Compound & Space group & Functional & Theoretical bandgap energy [eV] \\
\hline
triclinic Ag2Li3Mg3Na4Te8 & P1 & r²SCAN & 0.7 \\
monoclinic CaInNaO4Sr & P2/m & r²SCAN & 3.1 \\